{"compound": "Rh6 Sn1 Ta1", "space_group": "P4/mmm", "method": "DFT-r2SCAN", "number of 5d electrons per tantalum atom in filled states": 3.7, "occupied Ta 5d band centre relative to E_F [eV]": -3.22, "number of 4d electrons per rhodium atom in filled states": 8.2, "occupied Rh 4d band centre relative to E_F [eV]": -2.75, "number of 5s electrons per tin atom in filled states": 1.4, "occupied Sn 5s band centre relative to E_F [eV]": -8.00}
{"compound": "Ce1 Cl2 S2", "space_group": "C2/m", "method": "r²SCAN+rVV10", "EFG tensor eigenvalue V_zz for Cl [×10²¹ V/m²]": -3.48, "asymmetry parameter η of the Cl EFG tensor": 0.92, "magnitude of e²qQ/h at the Cl site [MHz]": 6.88, "highest ν_NQR(Cl) [MHz]": 3.89}
{"compound": "Bi1 Ca2 In8", "space_group": "P4/mmm", "method": "DFT-r2SCAN", "remark": "metallic, and in good metals electrons carry most of the heat", "Pugh's ductility index (B/G)": 2.78, "longitudinal speed of sound [km s⁻¹]": 3.00, "shear sound velocity [km s⁻¹]": 1.48, "v_m [km s⁻¹]": 1.66, "T_D [K]": 163, "κ_L,min [W/(m K)]": 0.36}
{"compound": "F2 Li1 O2 V1", "space_group": "P21/m", "method": "DFT-r2SCAN", "density of states effective mass for electrons [m_0]": 5.6, "electron effective density of states (Nc) at 300 K [cm⁻³]": 3.3e+20, "energy separation to the next conduction band [eV]": 0.02, "hole eff. mass [m_0]": 2.1, "m_h* (DOS) [m_0]": 7.7, "N_V (300 K) [cm⁻³]": 5.3e+20}